Crystal & Space group & Case & Theory & Remark & Result \\
\hline
WMoO6 & Cmm2 & - & DFT (PBE) & without LO-TO splitting & highest Γ-point phonon frequency 992 cm-1 \\
Ti3VSi4 & #47 & uniaxial [100] strain of -1.2% & DFT (PBEsol) & - & a-axis length 3.459 Å; length of lattice vector b 4.198 Å; unit cell dimension c 7.555 Å; density 4.646 g/cm3; nearest-neighbor distance averaged over all atoms 2.548 Å; minimum distance from Si to its nearest neighbors 2.530 Å \\
BaSrCu2O4 & #38 & uniaxial [100] strain of +0.8% & DFT (PBE) & - & maximum first-shell Cu–neighbour separation r_max 2.051 Å; average transverse strain -0.187 % \\
MnAl4 & #229 & - & DFT (PBE) & - & calculated energy gap 0.00 eV \\
RhCo & #166 & at 12 GPa & DFT (PBEsol) & - & a-axis length 2.575 Å; unit cell dimension c 12.28 Å; density 11.44 g/cm3; nearest-neighbor distance averaged over all atoms 2.529 Å; minimum distance from Rh to its nearest neighbors 2.529 Å; maximum first-shell Rh–neighbour separation r_max 2.575 Å \\
potassium hexachlorostannate(IV) & #225 & at 1 GPa & CHGNet 0.3.0 (machine-learned potential) & - & lowest zone-centre optic mode frequency (negative when imaginary) -34.73 cm-1 \\
HfMo3N4 & #65 & - & SevenNet-0 (machine-learned potential) & doubtful: it relaxed to a cell whose proportions differ from the given one's by over 8%; without LO-TO splitting & highest Γ-point phonon frequency 503 cm-1 \\
SnSSe & #186 & biaxial ε∥ = +1.6%, (0001) plane & PBE+D3(BJ) & - & a-axis length 3.814 Å; unit cell dimension c 11.60 Å; density 5.223 g/cm3; nearest-neighbor distance averaged over all atoms 2.660 Å; minimum distance from Sn to its nearest neighbors 2.632 Å; maximum first-shell Sn–neighbour separation r_max 2.718 Å \\
Li2TaNbSe6 & #146 & - & HSE06@PBE & - & calculated minimum direct energy gap 1.565 eV \\
Ag2ZnSiSe4 & #82 & - & DFT (PBEsol) & - & enthalpy of formation -0.35 eV atom⁻¹ \\
RbNaSeO4 & #164 & - & MACE-MPA-0+D3(BJ) (machine-learned potential) & - & enthalpy of formation -1.55 eV atom⁻¹ \\
Mo2Te3S & - & free-standing 2D crystal, +4.8% equibiaxial in-plane strain & DFT (PBEsol) & doubtful & electron affinity (EA) 4.18 eV \\